- Zr3TaSi2 (Fmm2), Nb on the Ta site (NbTa), 1/6 substitution: TM average DOS within approximately ±0.4 eV of the Fermi level 0.468 states/eV per atom
- MoIr3 (P63/mmc), Pt on the Ir site (PtIr), 1/18 substitution: HSE06 substitutional energy 0.45 eV
- TaPO5 (P4/nmm), neutral vacant P site (VP), supercell size: 28 atoms, reference: pure elements: HSE06 (remark: doubtful: it includes the strain energy of another functional's geometry) E_form 17.35 eV
- B-Ta2O5 (C2/c), neutral H interstitial defect (H(i)), 28-atom supercell: r²SCAN maximum atomic displacement in the host lattice 0.206 angstrom
- ordered Ag2S0.5Se0.5 (P4mm): r2SCAN0 calculated largest energy gap near the Fermi level 2.127 eV, calculated ε(lowest unoccupied) − ε(highest occupied) 2.127 eV
- ZrPdBi (Pmma): r2SCAN+D3(BJ) average DOS within approximately ±0.4 eV of the Fermi level 0.715 states/eV per atom
- IrSn (P-3m1), Si substituting for Sn, 1 in 18: r²SCAN average DOS within approximately ±0.4 eV of the Fermi level 0.367 states/eV per atom
- SrGa2Al (Pnma), (001) facet, 5.7 Å thin film: r2SCAN+SOC (remark: doubtful: it includes the strain energy of another functional's geometry) surface energy γ 0.83 J/m2
- Pb3CdS2Se2 (R-3m), (11-20) facet, 10.4 Å thin film: HISS+SOC (remark: doubtful: it includes the strain energy of another functional's geometry) surface energy γ 0.28 J/m2
- TaWSi (Pnma), Mo on the Ta site (MoTa), 1/8 substitution: MACE-MPA-0 (machine-learned potential) substitutional energy 0.78 eV
- Ti4Ru (R-3m), (10-10) facet, 6.4 Å thin film: r²SCAN workfunction 3.47 eV
- ZrTi2N3 (P-3m1), Hf substituting for Zr, 1 in 8: mBEEF average DOS within approximately ±0.4 eV of the Fermi level 0.385 states/eV per atom
- ZrS (P4/nmm), (100) facet, 12.5 Å thin film: LDA workfunction 3.19 eV
- MoCu3Se4 (P-43m), neutral Cu antisite on the Se site (CuSe), supercell size: 32 atoms, reference: pure elements: MACE-MPA-0 (machine-learned potential) E_form 2.86 eV
- Hf3Zr3IrSb2 (P31m), Mn on the Zr site (MnZr), 1/9 substitution: r²SCAN lattice parameter along the a axis 7.786 angstrom, c lattice constant 3.658 angstrom, average distance from the impurity site to the 13 nearest atoms 3.225 angstrom, per-atom volume change ΔV/V0 -0.410 %
- LaNi3Zn2, (110)-oriented slab, thickness: approx. 12 Å, indexing: ordered cell, substitution: Cu for outermost Ni: HSE12 calculated band gap Eg 0.00 eV